First-principles data

Within r2SCAN+rVV10 shifted to the HSE06 gap, 2H-vanadium disulfide is found to have an ordinary index no at 589 nm (E ⊥ c) of 3.83 and a c-axis refractive index at 589 nm of 3.05.
Within r²SCAN, Mg₂Zn₃Ga₄ in Fmmm, #69 is found to have a Vzz(Mg) of 0.28 ×10²¹ V/m², an EFG asymmetry (Mg) of 0.01, an unsigned quadrupole coupling constant (QCC) of Mg of 1.33 MHz, a position of the highest-frequency peak in the magnesium NQR spectrum of 0.400 MHz, a Vzz(Ga) of -2.76 ×10²¹ V/m² and an EFG asymmetry (Ga) of 0.75.
Li₂AgPaSe₄ in P2/m, #10 was studied in r²SCAN, where its ΔE(VB1–VB2) equals 0.42 eV.
C₉H₉CuNO₂S in P1̄, #2 was studied in r2SCAN+rVV10, where its C45 equals 2.6 GPa, its C46 equals 2.2 GPa and its C56 equals -0.3 GPa.